Computed values

Formula & Space group & Method & Result \\
\hline
AcFePuO6 & P312 & r2SCAN+U shifted to the HSE06 gap & computed onset above band gap 0.03 eV; onset of direct absorption at 10 per μm 3.40 eV; direct absorption at 589 nm 0.00 per μm; efficiency of an ideal solar cell 0.5 μm thick by direct absorption 7.6 % \\
KNaBeH4 & P6_3, no. 173 & HSE & computed least direct gap 5.86 eV; computed band gap with spin-orbit coupling 5.66 eV \\
NiPdS2 & P-4m2 & r²SCAN & formation energy -0.44 eV per atom \\
MgHfPdAg & F-43m, no. 216 & r²SCAN & permittivity at 633 nm (ε1) -2.3; permittivity at 633 nm (ε2) 7.8 \\
RbRhF4 & I4/mcm, no. 140 & r²SCAN & distance to the next valence band 0.00 eV \\
Cr2Ni3Rh4 & C2/m, no. 12 & r²SCAN & elastic constant (C46) 0.3 GPa \\
Y6C2S & C2/m, no. 12 & r²SCAN & mean interband ε2 from 800 to 2500 nm 19 \\
HfTi2Ni4Sb4 & I-42m, no. 121 & r2SCAN shifted to the HSE06 gap & refractive index at 589 nm (across c) 5.11; refractive index at 589 nm (along c) 4.80 \\